DFT results

According to HSE06, SrMgO2 (Cmcm, no. 63) (remark: doubtful: it includes the strain energy of another functional's geometry) has an enthalpy of formation of -2.67 eV per atom.
At the AM05 level, Ta3Ni4 (I4/mmm, no. 139) (remark: doubtful: it includes the strain energy of another functional's geometry) shows an enthalpy of formation of -0.28 eV per atom.
At the r²SCAN level, V6CrOsRu4 (Immm) shows an enthalpy of formation of -0.30 eV per atom.
At the GGA-PBEsol level, Lu2Ir5B4 (Fmmm, no. 69) shows an enthalpy of formation of -0.71 eV per atom.
At the rMS-RPBEl level, Ag4In2Sn (R-3m, no. 166) (remark: doubtful: it includes the strain energy of another functional's geometry) shows an enthalpy of formation of 0.02 eV per atom.
According to GGA-PBEsol, RuRhNiCo (Cmm2, no. 35) has an enthalpy of formation of 0.33 eV per atom.
At the GGA-PBEsol level, Cs2N3I (P4/mbm, no. 127) shows an enthalpy of formation of -0.75 eV per atom.
At the SevenNet-l3i5 (machine-learned potential) level, HfMn2P2 (I4/mmm, no. 139) (remark: doubtful: it relaxed to a cell whose proportions differ from the given one's by over 8%) shows an enthalpy of formation of -0.85 eV per atom.